DFT results

We ran rev-vdW-DF2 on CdI2-type MgI2 (remark: doubtful: it includes the strain energy of another functional's geometry) and found that its formation energy from the elements is -1.39 eV/atom. In the lab, it shows a formation enthalpy of -364 kJ/mol (298 K).